B3LYP-D4/C-PCM with 12 explicit outer waters predicts that the uncharged aqueous species [Pt(NO$_3$)$_2$(H$_2$O)$_2$] (square planar, singlet, ligand bound by 2 O; ligand, in any protonation state: nitrate) has an average Pt–O bond distance to the ligand of 2.026 Å, an average Pt–O distance to the coordinated water molecules of 2.042 Å, a number of H-bonds donated by the solute to the outer waters of 3 and a hydrogen-bond number N$_{HB}$ (donor: outer waters, acceptor: solute) of 4.